{"formula": "MgTiCoNi", "sg": "F-43m", "xc": "r2SCAN", "states at the Fermi level [per eV per atom]": 0.42}